DFT results

individual Rh ad-atom on Rh(111) whose topmost layer has one in four atoms replaced by W | transition-state theory on RPBE with PBEsol's prefactor (remark: not checked against measurements; the program warned about an electronic state; the added element's arrangement is assumed) | adatom hop rate per path along the easy diffusion direction at 25 °C 1.5e-05 s⁻¹ | adatom hop rate per path along the easy diffusion direction at 100 °C 0.043 s⁻¹ | adatom hop rate per path along the easy diffusion direction at 250 °C 370 s⁻¹ | adatom hop rate per path along the easy diffusion direction at 400 °C 58000 s⁻¹